Simulation summary

formula, symmetry, case, functional, remark, result
Y2TaBiO8, "I-4m2, tetragonal", -, HSE06, doubtful, hole mass (harmonic mean over directions) 2.050 m_e
ZrSn2S6, "P-31m, trigonal", "free-standing 2D crystal, 1 layer", GW (G0W0 from PBE), -, calculated smallest direct gap 2.572 eV
MgInGaTe4, "I-4, tetragonal", "neutral Ga_In, 35-atom cell", HSE06, -, mean outward shift of the defect site's first shell of neighbours -0.155 Å; largest shift of a host atom 0.157 Å
Fe5AlSi4, "P4/mmm, tetragonal", -, BEEF-vdW, doubtful: it includes the strain energy of another functional's geometry, energy of formation -0.5 eV/atom
BaSrSH2, "C2/m, monoclinic", -, SOGGA11-X, doubtful: it includes the strain energy of another functional's geometry, energy of mixing from Ba2SH2 and Sr2SH2 in the P-3m1 structure 14.46 meV/atom
ZrSe2 (zirconium diselenide), "P6_3mc, hexagonal", "free-standing 2D crystal, 2 layers", r2SCAN+rVV10, -, mean electron mass 0.40 m_e
Mg2Rh5GaB2, "P4/mbm, tetragonal", "Pb_Ga, 1 in 4", HSE06, -, substitution energy 2.1 eV
MgZrSb, "P4/nmm, tetragonal", "(001) face, 14.7 Å film", LDA, doubtful: it includes the strain energy of another functional's geometry, surface energy 0.7 J/m2
La2Au4CuGa3, "P-4m2, tetragonal", "Pd_Au (site 3 of 3), 5% Pd", r²SCAN, -, density of states within about 0.4 eV of the Fermi level 0.517 states/eV per atom
Cs4Cu3NiAs4, "P1, triclinic", -, r²SCAN, -, net moment 0.1 μB/atom
ScV2Ga4, "I4/mmm, tetragonal", "(101) face, 16.0 Å film", r2SCAN+D3(BJ)-ATM, -, density of states within about 0.2 eV of the Fermi level 0.637 states/eV per atom
La3PdSn3Ge2, "P31m, trigonal", "neutral v_Sn, 27-atom cell, from the pure elements", r2SCAN+D3(BJ)-ATM, -, defect formation energy 0.8 eV